compound, symmetry, functional, E_form [eV per atom]
Cu3Al14S24, Cm, r2SCAN, -1.07
Ba₄Au₉In₁₃, #187, r2SCAN, -0.58